r2SCAN+U run on TaVO4 [Pmm2] finished: E_f = -2.94 eV atom⁻¹
r2SCAN run on monoclinic ScMoC2 [Cm, #8], NSP calculation finished: E_f = -0.46 eV atom⁻¹